When a nickel-for-ruthenium substitution (NiRu) in Mo1 Pt3 Ru3 Ta1 [P6̄m2] (sublattice concentration 1/9) is calculated with r²SCAN, the ΔE_sub is 0.1 eV.

We ran r2SCAN+D3(BJ) on Te substituting for Sb (site 3 of 3) in In2Ga2AsSb3 [Pm] (1 in 12) (remark: doubtful: it includes the strain energy of another functional's geometry) and found that its ΔE_sub is 0.1 eV.

When a bromine-for-tellurium substitution (BrTe) in Bi3 Pt2 Te1 [P3̄] (sublattice concentration 1/6) is calculated with PBEsol, the ΔE_sub is 0.6 eV.

We ran PET-OMat-S (machine-learned potential) on a gallium-for-platinum substitution (GaPt) in Pt1 S1 Se1 [P3̄m1] (sublattice concentration 1/8) (remark: doubtful: it includes the strain energy of another functional's geometry) and found that its ΔE_sub is 0.0 eV.

We ran PET-OMat-S (machine-learned potential) on La substituting for Y in YRhZn4 [F-43m] (1 in 4) and found that its ΔE_sub is 0.7 eV.

We ran BEEF-vdW on a phosphorus-for-sulfur substitution (PS) (next to 2 Cr) in Cr1 La1 S3 [Pnma] (sublattice concentration 1/24) (remark: doubtful: it includes the strain energy of another functional's geometry) and found that its ΔE_sub is 1.9 eV.

We ran HSE06 on Zn substituting for Al (8-fold site) in HfNi4Al3 [R-3m] (1 in 12) (remark: doubtful: it includes the strain energy of another functional's geometry) and found that its ΔE_sub is 0.9 eV.

We ran r²SCAN on a tungsten-for-titanium substitution (WTi) in Ir1 Ti3 Zr2 [R3̄m] (sublattice concentration 1/12) and found that its ΔE_sub is 0.3 eV.

When an aluminum-for-silicon substitution (AlSi) in In1 S3 Si1 [P3̄1m] (sublattice concentration 1/6) is calculated with TM (remark: doubtful: it includes the strain energy of another functional's geometry), the ΔE_sub is 0.6 eV.

When a germanium-for-silicon substitution (GeSi) in Al1 La2 Si1 [Pmc2₁] (sublattice concentration 1/8) is calculated with LDA (remark: doubtful: it includes the strain energy of another functional's geometry), the ΔE_sub is -0.3 eV.

When Cu substituting for Au in BaAgAuS2 [C2/m] (1 in 6) is calculated with PET-OMat-S (machine-learned potential), the ΔE_sub is -0.1 eV.

When a bismuth-for-silicon substitution (BiSi) in Cd1 Cu2 Se4 Si1 [Pmn2₁] (sublattice concentration 1/4) is calculated with r²SCAN, the ΔE_sub is 1.6 eV.